First-principles data

orthorhombic Sc4BiSe3 [Pmmm, #47] by PBEsol => computed band gap 0.00 eV